Computed values

At the r²SCAN ΔSCF on r²SCAN+rVV10 geometries level, an S atom (bonded to 2 C, and to Hf of the surface) of intact adsorbed thiophene on clean monoclinic HfO<sub>2</sub>(-111) surface (adsorbed at an areal density of 0.76/nm²) (remark: its lab check passed, but had no case like this) shows a core-level S 2p3/2 binding energy (from the vacuum level of the adsorbate-free surface, calibrated to one measured line) of 169.71 eV.
At the PBEsol ΔSCF on r²SCAN+rVV10 geometries level, an S atom (in F4S, which has no bond to the surface; bonded to 4 F) of reacted SF6 (split into F4S (with no bond to the surface) and 2 × F (on Si)) on Si<sub>0.5</sub>Ge<sub>0.5</sub>(100) slab with one Si-bound OH and one Ge-bound H per dimer, alternating between the two sides of the row (adsorbed at an areal density of 0.82/nm²) (remark: its lab check passed, but had no case like this; one random arrangement of the alloy; other products may be lower; less sure, as electrons probably drifted into a level that the hole pulls down; a charge-transfer final state, so the main line may lie higher) shows a core-level S 2p3/2 binding energy (from the vacuum level of the adsorbate-free surface, calibrated to one measured line) of 173.25 eV.
At the r²SCAN ΔSCF on HSE06 geometries level, an added S atom (bonded to 3 Ga at 2.27 to 2.28 Å; 0.5 Å into the Al0.25Ga0.75N from the interface at the N face (000-1) of Al0.25Ga0.75N) at an N dangling bond (backed by three Ga) with S in place of the N (charge 0; 0.5 Å into the Al0.25Ga0.75N from the interface at the N face (000-1) of Al0.25Ga0.75N) in a stack of Al<sub>2</sub>O<sub>3</sub> layer on the (0001) surface of Al<sub>0.25</sub>Ga<sub>0.75</sub>N (remark: atoms' shifts narrowly missed their lab check; one small model of the interface; the glass has partly ordered) shows a core-level S 2p3/2 binding energy (from the valence band maximum of Al0.25Ga0.75N, calibrated to one measured line) of 160.53 eV.